Computed values

single Rh adatom at an Ta-substituted B-type step of Rh(111), with every second edge atom replaced by Ta by transition-state theory on r2SCAN+rVV10 with PBEsol's prefactor (remark: this method missed its lab check on barriers; the slab's magnetism may be an artefact; the added element's arrangement is assumed) -> rate per path of hopping on the terrace (25 °C) 8.4e+08 s⁻¹, rate per path of hopping on the terrace (100 °C) 4.1e+09 s⁻¹, rate per path of hopping on the terrace (250 °C) 2.5e+10 s⁻¹, rate per path of hopping on the terrace (400 °C) 7e+10 s⁻¹